{"formula": "monoclinic InGaZnO₄", "sg": "P2/m, no. 10", "case": "oxygen self-interstitial complexed with a hydrogen interstitial defect (Oᵢ–Hᵢ), Ga and Zn ordered in rows, charge +1, C1 symmetry, atom: the defect's H, with 1 O as neighbours", "xc": "r2SCAN meta-GGA", "H···A distance (A = nearest acceptor faced by O–H, here O) [angstrom]": 1.74, "R(O···O) to the nearest acceptor faced by the O–H group [angstrom]": 2.58, "donor–hydrogen–acceptor angle for O–H and the nearest acceptor it faces (O) [deg]": 140}
{"formula": "alpha-quartz SiO2", "sg": "P3221", "case": "Cu on Si's site, net spin 2 μB at charge -1 and 1 μB at charge -2", "xc": "r2SCAN meta-GGA", "configuration coordinate displacement ΔQ for the -1/-2 transition [amu^½ Å]": 2.46, "ΔR_max between charge states -1 and -2 [angstrom]": 0.23}